Computed values

Compound  Symmetry  System  Functional  Result
SrZnPF  P4/nmm  -  HSE06+SOC  undoped Seebeck coefficient (900 K) -255 μV/K
ScAu$_2$  I4/mmm, tetragonal  -  r²SCAN  resistivity at 300 K 10.0 μΩ cm
NiC2N4H2  Pnnm  -  r²SCAN  rms displacement along one axis at 0 K (Ni) 0.044 Å; rms displacement along one axis at 0 K (C) 0.061 Å; rms displacement along one axis at 0 K (N) 0.065 Å; rms displacement along one axis at 0 K (H) 0.135 Å
wurtzite CdS  P6$_3$mc, hexagonal  mobile holes (h⁺)  r2SCAN+SOC  Seebeck coefficient at 600 K (doping 1e+18 per cm³) 687 μV/K; Seebeck coefficient at 600 K (doping 1e+19 per cm³) 489 μV/K; Seebeck coefficient at 600 K (doping 1e+20 per cm³) 295 μV/K; Seebeck coefficient at 600 K (doping 1e+21 per cm³) 124 μV/K
X2-Y$_2$SiO$_5$  C2/c, monoclinic  at 600 K  r²SCAN  lattice thermal conductivity (a) 2.2 W/(m K); lattice thermal conductivity (b) 2.2 W/(m K); lattice thermal conductivity (c) 2.1 W/(m K)
GeAsTe$_3$  P$\bar{3}$1m, trigonal  mobile holes (h⁺)  HSE06+SOC  Seebeck coefficient at 600 K (doping 1e+18 per cm³) 520 μV/K; Seebeck coefficient at 600 K (doping 1e+19 per cm³) 413 μV/K; Seebeck coefficient at 600 K (doping 1e+20 per cm³) 218 μV/K; Seebeck coefficient at 600 K (doping 1e+21 per cm³) 61 μV/K
β-V$_3$S  -  -  r²SCAN  highest mode slope 3.6 cm-1/GPa; highest mode Gruneisen parameter 1.68; least Gruneisen parameter of modes from 50 cm-1 1.0; bulk modulus 214 GPa
Ir$_3$Si  I4/mcm, tetragonal  -  r²SCAN  plasma energy (a) 2.5 eV; plasma energy (c) 2.8 eV